We ran DFT (PBE) on monoclinic CdMg₃ZnO₅ in No. 8 and found that its mixing energy relative to CdZn₄O₅ and CdMg₄O₅ in the Cm structure is -5.401 meV per atom.